Calculated properties

Formula; Space group; Case; Method; Remark; Result
hexagonal La2O3; -; substitutional Si on the La site, charge +1, nearly C3v symmetry, local vibrational mode: the highest of 3, 2-fold degenerate; DFT (r2SCAN); -; "fractional contribution of the defect's silicon atom to the kinetic energy of the mode 0.47; kinetic energy distribution (KED) fraction for the most strongly contributing of 3 O atoms located 1.65 Å from the defect Si 0.17; fractional contribution to the mode's kinetic energy from the 2nd largest contributor of 3 oxygen atoms 1.65 Å from the defect's silicon 0.17; proportion of the vibrational mode's kinetic energy carried by an O neighbour 1.65 Å away from the Si of the defect (3rd greatest share of 3 such neighbours) 0.17"
monoclinic ZrO2; -; C-Ga pair (C_O–Ga_Zr), charge +3, at a 3-fold site of O, C1 symmetry, local vibrational mode: the 2nd highest of 3; DFT (r2SCAN); -; "fractional contribution of the defect's carbon atom to the kinetic energy of the mode 0.57; fractional contribution to the mode's kinetic energy from the larger contributor of 2 oxygen atoms 1.27 Å from the defect's carbon 0.25; mode kinetic energy fraction on O at 1.27 Å from the defect C atom (lower value of 2 such neighbors) 0.17"
gallium nitride GaN; -; Sn-F pair (Sn_Ga–F_i), charge +1, C1 symmetry, local vibrational mode: the 2nd highest of 3, in a phonon gap; DFT (r2SCAN); -; "fractional contribution of the defect's fluorine atom to the kinetic energy of the mode 0.53; mode kinetic energy fraction on N at 2.17 Å from the defect's F 0.22; kinetic energy fraction of the mode localized on a Ga neighbor at 1.90 Å from the defect F 0.04; fraction of the mode's kinetic energy on a nearby N atom 0.03; tilt of the defect F atom's oscillation direction away from the c-axis 7 degrees"
α-CaF2; -; O-F pair (O_F–F_i), charge -1, C3v symmetry, local vibrational mode: the highest of 3, shared by the defect's O and F; DFT (r2SCAN); -; "fractional contribution of the defect's oxygen atom to the kinetic energy of the mode 0.65; fractional contribution of the defect's fluorine atom to the kinetic energy of the mode 0.17; kinetic energy fraction of the mode localized on a Ca neighbor at 2.32 Å from the defect O 0.03; angle of the mode eigenvector to a ⟨111⟩ axis at the defect's oxygen atom 0 degrees"
diamond-cubic Ge; Fd-3m; Al on Ge's site next to As on Ge's site, at the measured lattice, charge 0, C3v symmetry, local vibrational mode: the 2nd highest of 2, mainly a stretch of As-Al; DFT (r2SCAN); -; "fractional contribution of the defect's aluminum atom to the kinetic energy of the mode 0.73; mode kinetic energy fraction on As at 2.48 Å from the defect's Al 0.14; maximum kinetic energy distribution (KED) fraction among the 3 germanium atoms 2.44 Å from the defect's aluminum 0.03; fraction of the mode's kinetic energy on a Ge atom 2.44 Å from the defect's Al atom (2nd largest fraction among 3 such atoms) 0.03; mode KE fraction on one Ge at 2.44 Å from defect Al (3rd highest of 3 values) 0.03; angle of the mode eigenvector to a ⟨111⟩ axis at the defect's aluminum atom 0 degrees"
gallium antimonide GaSb; -; H in an interstitial position, charge +1, C3v symmetry, local vibrational mode: the highest of 2, mainly a stretch of Sb-H; DFT (r2SCAN); -; "fractional contribution of the defect's hydrogen atom to the kinetic energy of the mode 1; angle of the mode eigenvector to a ⟨111⟩ axis at the defect's hydrogen atom 0 degrees"
2H-MoS2; -; Cl-N pair (Cl_S–N_S), 2H polytype, at the measured lattice, charge 0, C3v symmetry, local vibrational mode: the 3rd highest of 3, mostly of atoms other than the defect's N, in a phonon gap; DFT (r2SCAN); -; "maximum kinetic energy distribution (KED) fraction among the 3 molybdenum atoms 1.99 Å from the defect's nitrogen 0.24; fraction of the mode's kinetic energy on a Mo atom 1.99 Å from the defect's N atom (2nd largest fraction among 3 such atoms) 0.17; mode KE fraction on one Mo at 1.99 Å from defect N (3rd highest of 3 values) 0.17; fractional contribution of the defect's nitrogen atom to the kinetic energy of the mode 0.03"
cubic Y2O3; Ia-3; Al-F pair (Al_Y–F_O), charge -1, C1 symmetry, local vibrational mode: the 2nd highest of 2; DFT (r2SCAN); "the structure may be metastable in r2SCAN; may lie within the host's longitudinal optical band"; "mode kinetic energy fraction on O at 1.82 Å from the defect's Al 0.31; fractional contribution of the defect's aluminum atom to the kinetic energy of the mode 0.20; mode kinetic energy fraction on O at 1.83 Å from the defect's Al 0.09; fraction of the mode's kinetic energy on a nearby O atom 0.07; mode kinetic energy fraction on O at 1.86 Å from the defect's Al 0.06; angle of the mode eigenvector to a ⟨110⟩ axis at the defect's aluminum atom 18 degrees"